First-principles data

compound	space group	system	method	remark	substitution energy [eV]
hexagonal Mo2Ru3Ni3	P-6m2, no. 187	substitutional silver on the ruthenium site (Ag_Ru), 1 in 9	HSE06	-	1.72
Ba3NiO4	R-3c	Sn substituting for Ni, 1 in 4	r2SCAN+rVV10	-	-0.61
ilmenite CdSnO3	R-3, no. 148	substitutional arsenic on the oxygen site (As_O), 1 in 24	PBEsol	-	5.34
monoclinic ordered GaTe0.25S0.75	Cm, no. 8	substitutional selenium on the sulfur site (Se_S) (site 1 of 3), 1 in 12	r2SCAN+D3(BJ)	-	0.21
orthorhombic CaZrO3	Pnma, no. 62	substitutional strontium on the zirconium site (Sr_Zr), 1 in 8	HSE06	-	8.98
rhombohedral KTlO2	R-3m, no. 166	substitutional sulfur on the oxygen site (S_O), 1 in 26	PBEsol	-	1.72
Mg13Ag2	P-1	In substituting for Ag, 1 in 6	OFR2	doubtful: it includes the strain energy of another functional's geometry	0.19
Ca2PtAu	Fm-3m	Zr substituting for Ca, 1 in 16	vdW-DF-cx	doubtful: it includes the strain energy of another functional's geometry	0.23
B2 CoGa	Pm-3m	Be substituting for Ga, 1 in 16	r2SCAN	-	-0.10
tetragonal V3B2	P4/mbm, no. 127	substitutional germanium on the vanadium site (Ge_V) (12-fold site), 1 in 18	HSE06	-	1.40
Ba4CaAl5Sn	P-6m2	Pb substituting for Sn, 1 in 4	r2SCAN+rVV10	-	0.12
alpha-cristobalite GeO2	P41212, no. 92	substitutional lead on the germanium site (Pb_Ge), 1 in 8	PBEsol	-	3.42
2H-NbSe2	-	substitutional tellurium on the selenium site (Te_Se), 1 in 16	optB88-vdW	doubtful: it includes the strain energy of another functional's geometry	0.65
Pd3Ni4Ge4	Imm2	Al substituting for Ge (9-fold site), 1 in 12	r2SCAN+SOC	doubtful: it includes the strain energy of another functional's geometry	-0.75
monoclinic Na2BiSbO4	C2, no. 5	substitutional chlorine on the oxygen site (Cl_O) (3-fold site), 1 in 16	SevenNet-0 (machine-learned potential)	-	0.70
rhombohedral Fr3Cu3As2	R-3m, no. 166	substitutional tellurium on the arsenic site (Te_As), 1 in 8	r2SCAN+D3(BJ)-ATM	doubtful	0.32